When a Zr atom (bonded to 6 O at 2.05 to 2.60 Å; 2.1 Å from the defect's centre; 1.6 Å into the amorphous ZrO2 from the interface) at an O vacancy (charge 0; 1.8 Å into the amorphous ZrO2 from the interface) in a stack of amorphous ZrO2 film on amorphous Al2O3 is calculated with HSE (remark: one small model of the interface), the ground-state IAO charge of Zr is 1.32 e.

When a Zr atom (bonded to 6 O at 2.04 to 2.26 Å; 2.3 Å from the defect's centre; 4.0 Å into the orthorhombic Hf0.5Zr0.5O2 from the interface) at an O vacancy (charge +2; 4.5 Å into the orthorhombic Hf0.5Zr0.5O2 from the interface) in a stack of orthorhombic Hf0.5Zr0.5O2(100) film on an amorphous SiO2 substrate is calculated with HSE (remark: one small model of the interface; the alloy is an ordered stand-in), the ground-state IAO charge of Zr is 1.60 e.